DFT results

RPBE//r2SCAN+rVV10 gives the reaction Al(CO)* + 3 F* → Al vacancy + AlF3(CO)(g) at a top Al atom (originally bonded to 6 F) on (01-12) surface of α-AlF3 at its hexacoordinate site (1.92 nm^2 surface supercell) (remark: not checked against measurements; a state may be metastable) a desorption energy (E_des) of the etch product of 2.69 eV. HSE06-D3(BJ)//r2SCAN+rVV10 predicts that the reaction Zr(OiPr)3* + F* → Zr vacancy + ZrF(OiPr)3(g) at a top Zr atom (originally bonded to 6 F; already out on the surface, 6.4 Å from its lattice site) on ZrO2(-111) (monoclinic, fluorinated surface, 18.0 F/nm²) (on a reconstructed surface, cell area 1.33 nm²) (remark: not checked against measurements; includes a rearrangement of the surface; the surface has many rebuilt forms, and lower ones may exist; the surface is metastable, as it has a lower form) has a desorption energy (E_des) of the etch product of 3.84 eV. r2SCAN+rVV10 gives the reaction Zr(NH3)2* + 4 F* → Zr vacancy + ZrF4(NH3)2(g) at a top Zr atom (originally bonded to 6 F) on (-111) face of β-ZrF4 (1.80 nm^2 surface supercell) (remark: not checked against measurements; a state may be metastable) a desorption energy (E_des) of the etch product of 3.10 eV. rev-vdW-DF2//r2SCAN+rVV10 gives the reaction HfBr4* → Hf vacancy + HfBr4(g) at a top Hf atom (originally bonded to 6 F) on amorphous HfOF2 (1.39 nm² cell) (remark: not checked against measurements; a state may be metastable; one site of one small amorphous model) a desorption energy (E_des) of the etch product of 1.47 eV. RPBE//r2SCAN+rVV10 gives the reaction Zr(HCOO)4* → Zr(HCOO)4(g) at the added Zr atom (originally bonded to 6 F) on β-ZrF4(100) with one added ZrF4 unit (1.54 nm² cell) (remark: not checked against measurements) a desorption energy (E_des) of the etch product of 0.39 eV. rev-vdW-DF2//r2SCAN+rVV10 predicts that the reaction Sn(SCH3)3* + F* → Sn vacancy + SnF(SCH3)3(g) at a top Sn atom (originally bonded to 5 O and 1 F) on fluorinated rutile SnO2(110), with 9.3 F per nm² (1.29 nm² cell) (remark: not checked against measurements; a state may be metastable; sensitive to the slab's thickness) has a desorption energy (E_des) of the etch product of 3.18 eV. rev-vdW-DF2//r2SCAN+rVV10 gives the reaction Co(OH)2* → Co vacancy + Co(OH)2(g) at a top Co atom (originally bonded to 5 Cl) on (10-14) facet of CoCl2 (1.49 nm^2 surface supercell) (remark: not checked against measurements; a structure isn't fully relaxed) a desorption energy (E_des) of the etch product of 2.71 eV. ωB97M-V//r2SCAN+rVV10 gives the reaction Zn(THF)* + 2 F* → Zn vacancy + ZnF2(THF)(g) at a top Zn atom (originally bonded to 5 F) on (110) facet of ZnF2 (1.65 nm^2 surface supercell) (remark: not checked against measurements) a desorption energy (E_des) of the etch product of 4.48 eV. ωB97M-V//r2SCAN+rVV10 predicts that the reaction La(CH3CN)2* + 3 F* → La vacancy + LaF3(CH3CN)2(g) at a top La atom (originally bonded to 9 F) on (0001) facet of LaF3 (1.33 nm^2 surface supercell) (remark: not checked against measurements; a state may be metastable) has a desorption energy (E_des) of the etch product of 5.56 eV. ωB97M-V//r2SCAN+rVV10 gives the reaction Hf(NH2)4* → Hf vacancy + Hf(NH2)4(g) at a top Hf atom (originally bonded to 4 O and 3 Cl) on m-HfO2(-111) chlorinated to 9.2 Cl per nm² (1.31 nm^2 surface supercell) (remark: not checked against measurements; includes the strain of a crowded layer; may include a rearrangement of the surface) a desorption energy (E_des) of the etch product of 4.69 eV. RPBE//r2SCAN+rVV10 predicts that the reaction La(HCOO)3* → La vacancy + La(HCOO)3(g) at a top La atom (originally bonded to 8 Cl) on (10-10) facet of LaCl3 (1.96 nm^2 surface supercell) (remark: not checked against measurements) has a desorption energy (E_des) of the etch product of 1.87 eV. RPBE//r2SCAN+rVV10 gives the reaction Sn(CH3CN)* + 4 F* → Sn vacancy + SnF4(CH3CN)(g) at a top Sn atom (originally bonded to 6 F) on (001) facet of SnF4 (1.65 nm^2 surface supercell) (remark: not checked against measurements) a desorption energy (E_des) of the etch product of 1.70 eV. RPBE//r2SCAN+rVV10 gives the reaction Ga(CO)* + 3 F* → Ga vacancy + GaF3(CO)(g) at a top Ga atom (originally bonded to 5 F) on (01-12) GaF3 at the fivefold site (2.01 nm^2 surface supercell) (remark: not checked against measurements) a desorption energy (E_des) of the etch product of 2.28 eV. ωB97M-V//r2SCAN+rVV10 predicts that the reaction AlCl3(PEt3)2* + 3 H* (on O) → Al vacancy holding 3 H + AlCl3(PEt3)2(g) at a top Al atom (originally bonded to 3 O) on α-Al2O3 (0001), clean surface (1.37 nm^2 surface supercell) (remark: not checked against measurements; a state may be metastable; crowded by its periodic images) has a desorption energy (E_des) of the etch product of 2.84 eV.